Calculated properties

DFT-r2SCAN run on boron nitride (F4̄3m), Fe_{B} center, charge state -2, 3 unpaired electrons finished: displacement of Fe from the lattice site = 0.01 Å